## a free-standing (100) film of 6 cation layers cut from polar orthorhombic (Pca21) ZrO2, polar axis c, 1×2 cell, bare, doped with 2 Sc for Zr and 1 O vacancy per 51 Å² cell, dopants in the middle layers
r2SCAN+rVV10 results
remark: not checked against measurements; includes a rearrangement of a face
Sc solution energy with bixbyite Sc2O3 as source and monoclinic ZrO2 as sink: 0.616 eV per Sc
magnitude of the dopant-induced change in the vacuum potential step across the slab: 0.20 eV

## (0001)-cut slab of B4 (wurtzite, P63mc) GaN with 7 cationic layers and vacuum on both sides, 2×2 cell, with 3 × (OH⁻ added on the positive face and H⁺ added on the negative face), doped with 1 Sc for Ga per 35 Å² cell, dopants in the outermost cation layer at the polarization's negative face
r2SCAN+rVV10 results
remark: not checked against measurements
solution energy (taking up rock-salt ScN and giving off wurtzite GaN): 1.276 eV per Sc

## (0001)-cut slab of B4 (wurtzite, P63mc) AlN with 7 cationic layers and vacuum on both sides, 2×2 cell, with 3 × (OH⁻ added on the positive face and H⁺ added on the negative face), doped with 1 Sc for Al per 33 Å² cell, dopants in the middle layers
r2SCAN+rVV10 results
remark: not checked against measurements
solution energy (taking up rock-salt ScN and giving off wurtzite AlN): 1.470 eV per Sc